{"formula": "VN", "sg": "P-6m2", "case": "W migration by the vacancy mechanism, on V's site, paired with a vacancy of V", "xc": "r2SCAN", "remark": "not checked against measurements", "E_b(solute–vacancy), with E_b > 0 for attraction [eV]": 0.51}